formula & space group & theory & remark & enthalpy of formation [eV per atom] & measured \\
\hline
antifluorite potassium hexachloroplatinate & - & r2SCAN meta-GGA & - & -1.4 & formation enthalpy -296 kcal/mol \\
HfZrC2 & No. 123 & r2SCAN meta-GGA & - & -1.1 & - \\
Ta3Sn & No. 223 & vdW-DF-cx & doubtful: it includes the strain energy of another functional's geometry & 0.0 & - \\
TiSiC2 & No. 156 & MS2 & doubtful: it includes the strain energy of another functional's geometry & -0.1 & - \\
Hf3Ge & No. 223 & DFT (PBEsol) & - & -0.3 & - \\
Zr2As2S & No. 164 & PET-MAD-S 1.6 (machine-learned potential) & - & -1.1 & - \\
A15 Ti3Pt & - & DFT (PBEsol) & - & -0.7 & - \\
NbCo2Al & No. 123 & MACE-MPA-0 (machine-learned potential) & - & -0.4 & - \\
CdAu5 & No. 216 & DFT (PBE) & doubtful: it includes the strain energy of another functional's geometry & 0.0 & - \\
LaAuGe & No. 186 & vdW-DF-C09 & - & -0.9 & - \\
wurtzite aluminum arsenide & - & DFT (PBE) & - & -0.5 & AlAs (F-43m): formation enthalpy -29 kcal/mol \\
half-Heusler LiAlSi & - & PET-OMat-S (machine-learned potential) & - & -0.2 & - \\